substitutional Se at the Σ5(310)[001] symmetric tilt grain boundary in fcc Cu, Se boundary coverage Γ = 1/(0.20 nm²), extension normal to the boundary at 0 K with the in-plane lattice clamped, bicrystal with 40 sites, least width 3.6 Å and 12 Å between adjacent boundaries, its length with clean boundaries defining zero strain by r²SCAN -> distance between the Cu-Cu neighbours that the load stretches most (at 0% strain) 2.80 Å, largest inscribed sphere radius at 0% strain, with atoms treated as points 2.1 angstrom